Simulation summary

compound & symmetry & method & remark & net magnetic moment [μB per atom] \\
\hline
La2Co13Si4 & C2/m & PBE & - & 0.65 \\
monoclinic Ho$_2$(BF$_4$)$_3$F$_3$ & C2 & HSE06 & 4f moments left out & 0.00 \\
orthorhombic KMoBr$_4$ & Cmcm & r2SCAN+rVV10 & - & 0.00 \\
NbTcCl6 & C2 & r2SCAN+rVV10 & - & 0.00 \\
rhombohedral MgMoF$_6$ & R$\bar{3}$ & r2SCAN+U & the magnetic order is undecided & 0.25 \\
hexagonal CsNaSn$_2$F$_6$ & P6$_3$mc & r²SCAN & - & 0.00 \\
TaVFe6 & P4/mmm & r²SCAN & - & 1.41 \\
Rb3Na2Ni2F12 & R3m & r2SCAN+U & - & 0.16 \\
rhombohedral Sr$_3$(AsO$_4$)$_2$ (strontium orthoarsenate) & R$\bar{3}$m & r²SCAN & - & 0.00 \\
TlLaF6 & P21/m & r²SCAN & - & 0.00 \\
monoclinic Mg$_5$(BO$_3$)$_2$I$_4$ & P2 & PBE & - & 0.00 \\
cubic lithium bismuthide & - & PBE & - & 0.00 \\
CaB2C6 & P6/mmm & r²SCAN & - & 0.00 \\
monoclinic BiGaO$_3$ & Cm & r2SCAN+U & - & 0.00 \\
Ca2NiFeO6 & P21/c & r²SCAN & - & 0.40 \\
vimsite (CaH$_4$B$_2$O$_6$) & - & r2SCAN+rVV10 & - & 0.00 \\
monoclinic PdP$_2$ (palladium diphosphide) & C2/c & r²SCAN & - & 0.00 \\
tetragonal PdAgCd$_2$ & P4/mmm & r²SCAN & - & 0.00 \\
BaIr2Si2 & I4/mmm & r²SCAN & - & 0.00 \\
orthorhombic Na$_4$Ag$_6$Hg$_2$S$_7$ & Fmm2 & r²SCAN & - & 0.00 \\
trigonal Na$_2$YTe$_2$Cl & P$\bar{3}$m1 & r²SCAN & - & 0.00 \\
orthorhombic Cs$_4$SeS$_3$ & Pmm2 & r²SCAN & - & 0.00 \\
BaSr2As2 & Pnma & r²SCAN & - & 0.00 \\
tetragonal Cl$_4$Cs$_2$I$_2$Pd & I4/mmm & PBE & - & 0.00 \\
tetragonal O$_6$Tc$_2$Zn & P4$_2$/mnm & r²SCAN & - & 0.00 \\
OsReO4 & Cmmm & r²SCAN & - & 0.17 \\
GaSBr & P3m1 & r2SCAN+rVV10 & - & 0.00 \\
monoclinic NiCr$_2$Se$_4$ & C2/m & r2SCAN+rVV10 & - & 0.00 \\
Ca2Pt2Zn & C2/c & r²SCAN & - & 0.00 \\
LiNbO3-type manganese metastannate & - & r2SCAN+U & - & 0.00 \\
monoclinic ZnAl$_2$Te$_4$ (zinc aluminum telluride) & C2/m & r2SCAN+rVV10 & - & 0.00 \\
LiAsO3 & Fddd & r2SCANh & - & 0.00 \\